DFT results

Formula & Space group & System & Method & Remark & Result \\
\hline
orthorhombic VTiO$_{4}$ & #20 & (110) facet, film thickness 13.8 Å & HSE06 hybrid DFT & - & maximum spin magnetic moment on a single atom 1.450 μ_B \\
orthorhombic Rh$_{3}$Mg$_{2}$Si & #65 & - & PET-OMAD-S (machine-learned potential) & - & formation enthalpy -0.7 eV/atom \\
trigonal Ga$_{5}$InPSb$_{5}$ & #156 & substitutional Zn on the Ga site (site 1 of 5), 1 out of 20 & DFT (PBEsol) & doubtful & energy of substitution 0.2 eV \\
tetragonal Pt$_{8}$Ge & #139 & (110) facet, film thickness 11.7 Å & DFT (PBEsol) & - & surface formation energy 2.2 J/m² \\
RhCu5 & Cmmm & neutral Rh-on-Cu antisite (site 3 of 3), 36-atom cell, Cu-rich & r²SCAN+SOC & doubtful: it includes the strain energy of another functional's geometry & defect formation energy 0.2 eV \\
tetragonal Al$_{2}$GaMn & #139 & (100) facet, film thickness 5.6 Å & PBEsol+DMFT & - & largest lasting magnetic moment of any d shell in the paramagnetic regime 3.379 μ_B; largest unscreened (instantaneous) d-shell local moment 3.544 μ_B \\
wurtzstannite SnZnCu$_{2}$S$_{4}$ & - & substitutional Bi on the S site (site 3 of 3), 1 out of 16 & DFT-LDA & doubtful: it includes the strain energy of another functional's geometry & energy of substitution 2.7 eV \\
tetragonal Pt$_{2}$Rh & #141 & - & HISS & - & DOS near E$_{F}$ (about ±0.4 eV) 1.124 states/eV per atom \\
In2B2As3Sb & Cm & - & MACE-MPA-0 (machine-learned potential) & doubtful: it relaxed to a cell whose proportions differ from the given one's by over 8% & G$_{Hill}$ 17.17 GPa; modulus of elasticity (Hill average) 46.93 GPa; Poisson's ratio (Hill) 0.366; empirically estimated Vickers hardness 2.593 GPa; longitudinal sound speed in the polycrystalline material 3.766 km/s; transverse wave speed c$_{T}$ in a polycrystalline solid 1.729 km/s \\
tetragonal Zn$_{4}$Pd$_{2}$Y & #136 & - & DFT (PBEsol) & - & DOS near E$_{F}$ (about ±0.4 eV) 0.366 states/eV per atom; G$_{Hill}$ 30.03 GPa; modulus of elasticity (Hill average) 82.82 GPa; elastic constant C$_{11}$ 140.2 GPa; elastic constant C$_{12}$ 100.4 GPa; elastic constant C$_{13}$ 92.26 GPa \\
trigonal SnNiY & #157 & - & r2SCAN meta-GGA & - & unit-cell edge length a 7.246 angstrom; cell length c 3.926 angstrom \\
rhombohedral ordered Mg$_{0.25}$Cd$_{0.5}$Zn$_{0.25}$S & #160 & (11$\bar{2}$0) facet, film thickness 10.0 Å & HISS & - & calculated band-gap energy 3.5 eV \\
tetragonal SnTi$_{2}$Mg & #123 & substitutional In on the Mg site, 1 out of 8 & r²SCAN+rVV10 & - & energy of substitution -0.4 eV \\
CaMnCl4 & P2/m & sheet, 2 layers & BEEF-vdW & - & ionization energy 6.9 eV \\
Zn4Si3GeO12 & R3 & - & DFT (PBEsol) & - & compression modulus 239 GPa \\
tetragonal Ga$_{2}$Zn$_{6}$Y & #123 & neutral Ga antisite on the Y site, supercell size: 36 atoms & HSE06 hybrid DFT & - & DOS near E$_{F}$ (about ±0.4 eV) 0.211 states/eV per atom \\
tetragonal ordered Ba$_{0.75}$Sr$_{0.25}$Mg & #123 & neutral H interstitial defect, supercell size: 32 atoms, reference: pure elements & HSE06 hybrid DFT & doubtful: it includes the strain energy of another functional's geometry & defect formation energy -0.4 eV \\
alpha-Co & #194 & Sb at a substitutional site, 1 out of 36 & r2SCAN meta-GGA & doubtful & total spin magnetic moment of the cell 60.3 μ_B \\
SrPtGe & P213 & (001) surface, 13.2 Å film & HSE06 hybrid DFT & - & calculated band-gap energy 0.0 eV \\
Sn4S3Se3Te2 & Pm & neutral Sn-on-Te antisite (site 2 of 2), 24-atom cell, from the pure elements & r2SCAN meta-GGA & doubtful: it includes the strain energy of another functional's geometry & defect formation energy 0.5 eV \\
Al$_{3}$IrCa$_{3}$Si$_{2}$ & - & (10$\bar{1}$0) surface slab, approximately 12 Å thick, indexed in the ordered unit cell, with Mg on the outermost Ca sites & BLYP & - & workfunction 3.3 eV \\
tetragonal ordered Sc$_{0.5}$In$_{0.25}$Al$_{0.25}$N & #99 & (110) facet, film thickness 6.7 Å & HISS & - & calculated band-gap energy 2.6 eV \\
tetragonal Sn$_{4}$In$_{4}$RuMn$_{3}$ & #75 & - & r2SCAN meta-GGA & - & magnetic moment per atom 0.8 Bohr magnetons per atom \\
rhombohedral In$_{2}$Ti$_{2}$N & #166 & (10$\bar{1}$1) facet, film thickness 8.1 Å & HISS & - & calculated band-gap energy 0.0 eV \\